Simulation summary

DD-r²SCANH gives BN (space group F-43m) a theoretical energy band gap of 6.70 eV. In experiments on it, the band gap is 6.5 eV (cubic, 300 K).